First-principles data

Tl2SiSe3 (space group P-1) was studied in SevenNet-0 (machine-learned potential) (remark: without LO-TO splitting), where its top zone-centre optical mode equals 396 cm⁻¹.
Ag₃Co₃SeS₅ (space group Cm, #8) was studied in HSE06, where its mean atomic volume equals 18 Å³/atom.
Within HSE06, YCuIn (space group C2/m, #12) is found to have a density of states N(E) averaged over approximately EF ± 0.2 eV of 0.422 states/eV per atom.
CuGa₃As₂Te₂ (space group P4̄m2, #115) was studied in LDA, where its bulk modulus B equals 64 GPa.